First-principles data

compound  symmetry  functional  result
triclinic NbSe2Br2  P-1, #2  r²SCAN+rVV10  gap slope with pressure -74.8 meV/GPa; calculated gap slope with log volume 1.68 eV; calculated least direct gap slope with log volume 1.40 eV; hydrostatic bulk modulus 22.4 GPa
monoclinic ZnNbF6  C2/m, #12  r²SCAN  gap slope with pressure -19.2 meV/GPa; calculated gap slope with log volume 0.47 eV; calculated least direct gap slope with log volume 0.36 eV; log moment slope with log volume 0.03; hydrostatic bulk modulus 24.7 GPa